| compound | symmetry | case | functional | remark | result |
|---|---|---|---|---|---|
| monoclinic HfO$_5$SeZr | Pm, No. 6 | - | optPBE-vdW | doubtful | direction-averaged hole mass m$_h$ (harmonic mean) 0.653 m0 |
| polar orthorhombic O$_2$Zr | - | +3% biaxial (010) strain at constant perpendicular cell length | MS1 | - | direction-averaged hole mass m$_h$ (harmonic mean) 2.287 m0 |
| tetragonal ordered MgTiIrIn$_{0.5}$Al$_{0.5}$ | P$\bar{4}$m2, No. 115 | - | r²SCAN | - | direction-averaged hole mass m$_h$ (harmonic mean) 0.663 m0; optical transition energy (median) 2.672 eV |
| orthorhombic ordered GeS$_{0.5}$Se$_{0.5}$ | Pmn2$_1$, No. 31 | - | MS2 | - | direction-averaged hole mass m$_h$ (harmonic mean) 0.357 m0 |
| tetragonal Br$_5$HfIIn$_2$ | I4mm, No. 107 | - | TASK | - | direction-averaged hole mass m$_h$ (harmonic mean) 0.875 m0 |
| orthorhombic ordered Cs$_{0.5}$K$_{0.25}$Rb$_{0.25}$Mg$_{0.5}$Cd$_{0.5}$Sb | Fmm2, No. 42 | under uniaxial strain of +1.2% in the [100] direction | TASK | - | direction-averaged hole mass m$_h$ (harmonic mean) 0.467 m0 |
| monoclinic Mg$_6$S$_4$SeTe | Cm, No. 8 | - | r2SCAN+rVV10 | doubtful | direction-averaged hole mass m$_h$ (harmonic mean) 0.569 m0 |
| monoclinic ordered Ba$_{0.5}$Sr$_{0.5}$Tl$_2$Se$_2$ | P2/m, No. 10 | - | r2SCAN+rVV10 | - | direction-averaged hole mass m$_h$ (harmonic mean) 0.344 m0 |
| monoclinic C$_8$H$_{10}$N$_2$ | P2$_1$/c, No. 14 | external pressure of 2 GPa | TASK | - | direction-averaged hole mass m$_h$ (harmonic mean) 1.470 m0 |
| monoclinic Cd$_2$Pb$_3$S$_5$ | C2/m, No. 12 | - | GGA-PBEsol | - | direction-averaged hole mass m$_h$ (harmonic mean) 0.256 m0 |
| rhombohedral Ga$_5$In$_2$P$_7$ | R3m, No. 160 | under uniaxial strain of +4.5% in the [0001] direction | GGA-PBEsol | - | direction-averaged hole mass m$_h$ (harmonic mean) 0.226 m0; total energy per atom referenced to zero strain 18.78 meV per atom; σ$_{uniaxial}$ (tensile > 0) 6.236 GPa |
| rhombohedral C$_4$Cl$_3$CoGeO$_4$ | R3, No. 146 | - | rVV10 | doubtful | direction-averaged hole mass m$_h$ (harmonic mean) 8.199 m0 |
| monoclinic C$_{16}$H$_{11}$BrO | P2$_1$/c, No. 14 | external pressure of 1 GPa | r2SCAN+rVV10 | - | direction-averaged hole mass m$_h$ (harmonic mean) 3.429 m0 |
| rhombohedral F$_6$GeLi$_2$ | R3, No. 146 | - | TASK | doubtful | direction-averaged hole mass m$_h$ (harmonic mean) 8.385 m0 |
| NaRa2ReO6 | Fm-3m | - | MS-PBEl | doubtful | direction-averaged hole mass m$_h$ (harmonic mean) 3.604 m0 |
| monoclinic InNbO$_4$ | P2/c, No. 13 | - | MGGAC | - | direction-averaged hole mass m$_h$ (harmonic mean) 2.000 m0 |
| trigonal HKNaP | P3m1, No. 156 | - | r2SCAN+D3(BJ) | - | direction-averaged hole mass m$_h$ (harmonic mean) 1.069 m0 |
| cubic Kr | Fm$\bar{3}$m, No. 225 | under biaxial strain of +2% in the (111) plane | DFT-LDA | - | direction-averaged hole mass m$_h$ (harmonic mean) 2.692 m0 |
| 3R-CuO$_2$Sc | - | +4.5% biaxial (0001) strain at constant perpendicular cell length | TPSS | doubtful | direction-averaged hole mass m$_h$ (harmonic mean) 1.110 m0 |
| InSe | - | sheet, -0.8% uniaxial strain along a shortest lattice vector | r²SCAN | doubtful | direction-averaged hole mass m$_h$ (harmonic mean) 3.771 m0 |
| rhombohedral Ag$_2$MnO$_6$Se | R3, No. 146 | - | r²SCAN | doubtful | direction-averaged hole mass m$_h$ (harmonic mean) 2.257 m0 |
| In3Al2B3P8 | P222 | +2% biaxial strain in the (010) plane | r²SCAN | - | direction-averaged hole mass m$_h$ (harmonic mean) 0.265 m0; total energy per atom referenced to zero strain 7.320 meV per atom; mean biaxial stress (tension positive) 3.127 GPa |
| rhombohedral S$_7$SeSn$_3$Ti | R3m, No. 160 | under uniaxial strain of +1% in the [0001] direction | HSE | doubtful | direction-averaged hole mass m$_h$ (harmonic mean) 0.937 m0 |
| monoclinic O$_5$Pb$_2$Sc$_2$ | C2/m, No. 12 | - | GGA-PBEsol | - | direction-averaged hole mass m$_h$ (harmonic mean) 1.357 m0 |